Calculated properties

Compound	Space group	System	Functional	Remark	Result
wurtzite gallium(III) nitride	P63mc	defect pair of magnesium incorporated on the gallium sublattice and the hydrogen interstitial (Mg_{Ga}–H_{i}), charge 0, Cs symmetry, local vibrational mode: the 4th highest of 4, mostly of atoms other than the defect's H, in a phonon gap	r2SCAN meta-GGA	its lab check passed, but had no case like this	H→D isotope shift of the defect's harmonic vibrational frequency -10.4 1/cm; harmonic frequency ratio r = ω(H)/ω(D) for deuterium substitution of the defect's hydrogen 1.025; isotopic shift in harmonic frequency on replacing ¹⁴N with ¹⁵N at a site 1.03 Å from the defect's H -10.4 1/cm
quartz (silicon dioxide)	P3221	defect pair of carbon incorporated on the silicon sublattice and phosphorus incorporated on the silicon sublattice (C_{Si}–P_{Si}), charge +1, C1 symmetry, local vibrational mode: the highest of 4	r2SCAN meta-GGA	its lab check passed, but had no case like this	harmonic isotope shift ν(¹³C) − ν(¹²C) for substitution of the defect C atom -39.7 1/cm; harmonic isotopic shift on replacing ¹⁶O with ¹⁸O at a site 1.27 Å from the defect's C -13.3 1/cm
diamond cubic Si	Fd-3m	Te on Si's site next to interstitial O, charge 0, Cs symmetry, local vibrational mode: the 2nd highest of 2, mostly of atoms other than the defect's O	r2SCAN meta-GGA	a nearby empty level may soften the modes too much	Δω_harm (¹⁶O → ¹⁸O at the defect O) -2.2 1/cm
4H-silicon carbide	-	carbon-on-silicon antisite (C_{Si}), 4H polytype, charge 0, C3v symmetry, local vibrational mode: the 2nd highest of 3, 2-fold degenerate, in a phonon gap	r2SCAN meta-GGA	its lab check passed, but had no case like this	harmonic isotope shift ν(¹³C) − ν(¹²C) for substitution of the defect C atom -3.8 1/cm
monoclinic hafnia	-	defect pair of magnesium incorporated on the hafnium sublattice and silicon incorporated on the hafnium sublattice (Mg_{Hf}–Si_{Hf}), charge -2, C1 symmetry, local vibrational mode: the highest of 2, mainly a stretch of O-Si	r2SCAN meta-GGA	its lab check passed, but had no case like this	Δω_harm (²⁸Si→³⁰Si at defect Si) -10.6 1/cm; harmonic isotopic shift on replacing ¹⁶O with ¹⁸O at a site 1.64 Å from the defect's Si -18.6 1/cm
β-silicon nitride	-	defect pair of carbon incorporated on the silicon sublattice and magnesium incorporated on the silicon sublattice (C_{Si}–Mg_{Si}), charge 0, C1 symmetry, local vibrational mode: the 3rd highest of 4 found about its light atoms, mostly of atoms other than the defect's C, in a phonon gap	r2SCAN meta-GGA	its lab check passed, but had no case like this; further local modes may be missing	harmonic isotope shift ν(¹³C) − ν(¹²C) for substitution of the defect C atom -2.2 1/cm